Simulation summary

With r²SCAN, we obtain for MnCr2Te4 (space group Fdd2) a ΔHf of -0.43 eV atom⁻¹.